DFT results

compound; symmetry; system; functional; remark; result; experiment
stannite Cu2CdSiTe4; I-42m; -; HSE06; -; calculated minimum vertical band gap 1.316 eV; -
Cs2KTlF4; Cm; -; r²SCAN-L; -; "hole effective mass (harmonic mean over directions) 1.076 m0; E_mix (ref. Cs3TlF4 and K3TlF4, both R3m) 31.07 meV per atom"; -
Hf2TaZr3N6; R32; -; HSE06; -; density of states within about 0.4 eV of the Fermi energy 0.241 states/eV per atom; -
CdHgZn2Se4; R3m; -; rev-vdW-DF2; doubtful: it includes the strain energy of another functional's geometry; formation enthalpy -0.49 eV atom⁻¹; -
BaZrO3; Imma; on the lattice of SrZrO3; DD-RSH-CAM; -; calculated energy gap 6.00 eV; unstrained BaZrO3 (cubic perovskite, Pm-3m): band gap 5.33 eV
Hf2RhAl3; R-3m; -; HSE06; doubtful: it includes the strain energy of another functional's geometry; formation enthalpy -0.77 eV atom⁻¹; -
HfNbPd; P4/nmm; -; optB88-vdW; -; mean atomic volume 18.3 Å³/atom; -
Mg3BN3; P63/mmc; +1.5% biaxial strain in the (0001) plane, other dimensions held; HSE06; -; "calculated minimum vertical band gap 2.462 eV; strain-induced change in total energy 4.218 meV per atom; average in-plane stress (σxx + σyy)/2 (tensile > 0) 3.510 GPa"; -
V2AgPd5; I4/mmm; on the lattice of V2NiPd5; PBEsol; -; lowest Γ-point phonon frequency excluding acoustic modes (imaginary reported as negative) 68.04 cm⁻¹; -
LaBiAl2O6; R3; (0001) plane strained biaxially by +3%; CAM-B3LYP+SOC; -; calculated minimum vertical band gap 6.751 eV; -
InAl2P3; I-4m2; +3% [001] uniaxial strain; GFN1-xTB (tight binding); -; "strain-induced change in total energy 3.548 meV per atom; axial stress under uniaxial loading (tensile positive) 1.702 GPa"; -
zirconium diselenide; R-3m; at p = 1 GPa; LDA; -; mean atomic volume 24.2 Å³/atom; -
MgHgF4; P4/mmm; -; PBEsol; doubtful: the cell is unstable against strain in DFT; "C11 124.5 GPa; C12 103.5 GPa; C13 70.18 GPa; C33 226.8 GPa; C44 -135.3 GPa"; -
Cd4ZnS4Te; Imm2; -; PBEsol; without LO-TO splitting; ω_max(Γ) 284 cm⁻¹; -
TaVN2; Pmma; -; PBEsol+DMFT; -; calculated energy gap 0.00 eV; -
ZrIrCu; Cmcm; at p = 20 GPa; r2SCAN; without LO-TO splitting; ω_max(Γ) 273 cm⁻¹; -
BaRuIrAs2; I-4m2; -; PBEsol; -; intrinsic resistivity at 300 K 46.6 μΩ cm; -
ZrNiZnAl; P-3m1; on the lattice of ZrNiAuAl; r2SCAN; -; density of states within about 0.2 eV of the Fermi energy 0.541 states/eV per atom; -
HfTaNbC2; Imm2; (001) plane strained biaxially by -2%; r²SCAN+SOC; -; density of states within about 0.2 eV of the Fermi energy 0.271 states/eV per atom; -
In3GaP3As; Pm; at p = 2 GPa; PBEsol; without LO-TO splitting; ω_max(Γ) 357 cm⁻¹; -
Cd2STe; I-42d; -; PBEsol; without LO-TO splitting; ω_max(Γ) 269 cm⁻¹; -
Ba2Sr2P2O; I4/mmm; -; PBEsol; -; B0 51 GPa; -
Mg2Cu3Sb; P-3m1; -; PBEsol; -; "density of states within about 0.2 eV of the Fermi energy 0.301 states/eV per atom; C11 114.7 GPa; C12 71.23 GPa; C13 61.39 GPa; C33 111.2 GPa; C44 1.79 GPa"; -
molybdenum diphosphide; C2/m; -; r2SCAN; -; formation enthalpy -0.52 eV atom⁻¹; -
Mg3HgTe4; P-43m; +3% [001] uniaxial strain; PET-OMat-S (machine-learned potential); -; mean atomic volume 35.3 Å³/atom; -
LuNiZn4; P-6m2; -; PBEsol; without LO-TO splitting; ω_max(Γ) 293 cm⁻¹; -
CsK2YNb2O8; P-3m1; -; SevenNet-l3i5 (machine-learned potential); -; B0 38 GPa; -
Zr2PdAu3; P4mm; -; HSE06; without LO-TO splitting; ω_max(Γ) 213 cm⁻¹; -
Mg2Pd3Sn; P-3m1; -; optB88-vdW; -; mean atomic volume 16.7 Å³/atom; -
A15 Nb3Rh; -; -; PBEsol; -; "density of states within about 0.2 eV of the Fermi energy 0.786 states/eV per atom; Voigt–Reuss–Hill shear modulus 92.40 GPa; polycrystalline Young's modulus (Hill) 243.2 GPa; C11 407.9 GPa; C12 126.4 GPa; C44 69.27 GPa"; -
ZnAl4Sb4S; R3m; -; r2SCAN; -; formation enthalpy -0.37 eV atom⁻¹; -
Cu2HgPbTe4; I-42m; -; PBEsol; -; density of states within about 0.4 eV of the Fermi energy 0.366 states/eV per atom; -